DFT results

Calculations on W2N (space group I41/amd, No. 141) with PET-OMAD-S (machine-learned potential) yield a ΔEf of -0.20 eV/atom. Measurements on W2N (Fm-3m) find a formation enthalpy of -17 kcal/mol (298 K).
With HSE06@PBE, we obtain for Na4TeO5 (space group P-1, No. 2) (under an applied pressure of 16 GPa) a theoretical Eg of 4.42 eV.
Calculations on Nb2Se5 (space group I4/mmm) with RPBE yield a theoretical Eg of 0.00 eV.
With DFT (LDA), we obtain for Sr2HfRuO6 (space group P4/mmm, No. 123) (remark: doubtful) a cell volume per atom of 12.5 Å^3/atom.
With DFT-PBEsol, we obtain for TiIrCoNi (space group Pmmm) a DOS near EF (about ±0.2 eV) of 0.857 states/eV per atom, a mean Fermi speed of 2.954 10⁵ m/s, a spin polarization around the Fermi energy of -2.14 % and a maximum local spin moment of 0.727 μ_B.
Calculations on Cs2PbGeI6 (space group Fm-3m, No. 225) ((001) plane strained biaxially by +1%) with DFT-PBEsol yield a crystallographic density Dx of 4.839 g/cm³, an average nearest-neighbor distance of 3.221 Å, a shortest I–X distance (X in the first shell) of 2.911 Å, a first-shell I bond distance (max.) of 3.154 Å and a strain perpendicular to the (001) plane of -0.244 %.
With DFT-PBEsol, we obtain for Nb2S5 (space group I4/mmm, No. 139) a cell volume per atom of 33.5 Å^3/atom.
Calculations on PtCuAl4 (space group P4/mmm, No. 123) with DFT (r2SCAN) (remark: doubtful: the k-mesh, or the interpolation on it, may be too coarse) yield a DOS near EF (about ±0.2 eV) of 0.337 states/eV per atom.
Calculations on HfVNb2N4 (space group P2/m, No. 10) ((100) plane strained biaxially by +1.6%) with PET-OMAD-S (machine-learned potential) yield a total energy per atom referenced to zero strain of 6.607 meV atom⁻¹ and an average in-plane stress (tensile positive) of 6.043 GPa.
With DFT (LDA), we obtain for TiSi (space group Cmmm) a cell volume per atom of 13.8 Å^3/atom.
Calculations on Mn3Ni2AgP3 (space group Amm2, No. 38) ((001) plane strained biaxially by +1.6%) with DFT-PBEsol yield a cell parameter a of 3.481 Å, a unit-cell edge length b of 10.17 Å, a lattice parameter c of 6.180 Å, a crystallographic density Dx of 7.333 g/cm³, an average nearest-neighbor distance of 2.262 Å and a shortest Ag–X distance (X in the first shell) of 2.399 Å.
Calculations on Cd2FeAsO6 (space group Cmc21, No. 36) with PBE+U yield a ΔEf of -1.50 eV/atom.
Calculations on a nanosheet of ZrSnSe4 (+1.6% in-plane biaxial strain) with DFT (LDA) yield a DOS near EF (about ±0.2 eV) of 0.214 states/eV per atom, a total energy per atom referenced to zero strain of 4.629 meV atom⁻¹ and a mean in-plane 2D stress (positive = tensile) of 1.132 N/m.
With DFT-PBE, we obtain for α-PbF2 (space group Pnma, No. 62) a static εr of 41.4. As measured, PbF2 (phase not stated) has a static permittivity of 26.3 (298 K).
Calculations on ZrTaSi2 (space group R-3m, No. 166) with DFT-PBE yield a bulk elastic modulus of 135 GPa.
Calculations on LaFe3In6 (space group Pmmn, No. 59) with DFT-PBE yield a net magnetic moment μ of 0.23 μB per atom.
Calculations on Mg2CuZnO4 (space group P4/mmm) with MACE-MPA-0 (machine-learned potential) yield a VRH shear modulus G of 78.34 GPa, a Young's modulus E in the Hill approximation of 203.0 GPa, an elastic stiffness coefficient c11 of 235.7 GPa, an elastic stiffness coefficient c12 of 128.2 GPa, an elastic stiffness coefficient c13 of 125.6 GPa and an elastic stiffness coefficient c33 of 262.4 GPa.
With PBE+D3, we obtain for AuI (space group P42/ncm) an effective mass of electrons of 0.53 mₑ.
With PBE0@PBE, we obtain for ZrSiC2 (space group P63mc, No. 186) a theoretical minimum vertical band gap of 2.221 eV.
With rev-vdW-DF2, we obtain for InGaNSb (space group Pmm2) (remark: doubtful: the pseudopotential, basis or grid may have caused an error) a softest optical mode frequency at q = 0 (negative if unstable) of 35.00 cm⁻¹.
Calculations on Ni (space group Im-3m) with RPBE yield a net magnetic moment μ of 0.58 μB per atom. Experiment gives Ni (bcc, Im-3m) a saturation moment per atom of 0.52 μB (film under 3.5 nm thick on GaAs(001)).
Calculations on Na6Se2O8FCl (space group Fm-3m, No. 225) with DFT-PBEsol yield a softest optical mode frequency at q = 0 (negative if unstable) of 57.85 cm⁻¹.
Calculations on ordered Hf0.5Ti0.5O2 (space group P21212, No. 18) (under biaxial strain of -3% in the (001) plane, other dimensions fixed) with DFT-PBE yield a theoretical Eg of 2.83 eV. Experiment gives Hf0.5Ti0.5O2 (orthorhombic, Pbcn) an optical gap of 3.42 eV (film, as deposited, indirect allowed transition, XPS Hf:Ti 0.48:0.52, optical absorption).
Calculations on cubic perovskite CaMoO3 (space group Pm-3m) (on the lattice of SrMoO3) with DFT-PBEsol yield a DOS near EF (about ±0.2 eV) of 0.359 states/eV per atom.